First-principles data

With PET-OMAD-S (machine-learned potential), we obtain for Zr4Au2ZnHg (Cmmm, orthorhombic) a mixing energy relative to Zr2AuZn and Zr2AuHg in the I4/mmm structure of 6.329 meV atom⁻¹.